DFT results

Compound  Space group  System  Theory  Remark  Result
Co3Ni2Pt (11-20) surface  P3m1, trigonal  3.8 Å thick film  DFT-HSE06  doubtful: the run may have ended in a false, metastable or unconverged electronic or spin state  density of states within about 0.2 eV of the Fermi level 0.205 states/eV per atom; spin polarisation near the Fermi level 28.83 %
SrAgCu  -  (11-20) film, about 11 Å thick, with Au for the outermost Ag  BLYP  doubtful  density of states within about 0.2 eV of the Fermi level 0.376 states/eV per atom
Mg3ScY2 (110) surface  P4/mmm, tetragonal  5.2 Å thick film  mTASK  -  density of states within about 0.2 eV of the Fermi level 0.989 states/eV per atom
NbRuNiAl  F-43m  (110) surface, 6.4 Å film  DFT-HSE06  -  density of states within about 0.2 eV of the Fermi level 0.415 states/eV per atom
In2PdPt2SnY3 (010) surface  Amm2, orthorhombic  19.9 Å thick film  mBEEF  doubtful  density of states within about 0.2 eV of the Fermi level 0.519 states/eV per atom
AlAuTi (11-20) surface  P-6m2, hexagonal  10.9 Å thick film  rev-vdW-DF2  -  density of states within about 0.2 eV of the Fermi level 1.069 states/eV per atom
MgScPd4Sn2  R-3m  (11-20) surface, 4.6 Å film  DFT-r2SCAN  -  density of states within about 0.2 eV of the Fermi level 0.535 states/eV per atom
CaLaSe2 (001) surface  I41/amd, tetragonal  14.8 Å thick film  r²SCAN+SOC  doubtful: the k-mesh, or the interpolation on it, may be too coarse  density of states within about 0.2 eV of the Fermi level 0.348 states/eV per atom
VCrRuGa  F-43m  (110) surface, 6.3 Å film  DFT-PBEsol  doubtful  density of states within about 0.2 eV of the Fermi level 0.854 states/eV per atom; spin polarisation near the Fermi level 0.74 %; largest spin moment on one atom 2.793 μB
La3NiSi3 (010) surface  Imm2, orthorhombic  8.7 Å thick film  r²SCAN+rVV10  -  density of states within about 0.2 eV of the Fermi level 0.949 states/eV per atom
N2TiZr2  C2/m, monoclinic  -  r²SCAN-L  -  density of states within about 0.2 eV of the Fermi level 0.418 states/eV per atom
CaNbRh2  -  film, in (110) orientation,, thickness: approx. 9 Å, indexing: ordered cell  DFT-PBEsol  -  density of states within about 0.2 eV of the Fermi level 0.825 states/eV per atom
AlRu2Sc3 (101) surface  P4/mmm, tetragonal  6.1 Å thick film  DFT-HSE06  doubtful  density of states within about 0.2 eV of the Fermi level 0.560 states/eV per atom
Ga2IrSc (001) surface  P21/m, monoclinic  9.6 Å thick film  DFT-HSE06  -  density of states within about 0.2 eV of the Fermi level 0.252 states/eV per atom
Sr2Pd  I4/mcm  -  DFT-r2SCAN  -  density of states within about 0.2 eV of the Fermi level 0.480 states/eV per atom
CdBiSb  P3m1  (11-20) surface, 12.8 Å film  DFT-PBEsol  -  density of states within about 0.2 eV of the Fermi level 0.466 states/eV per atom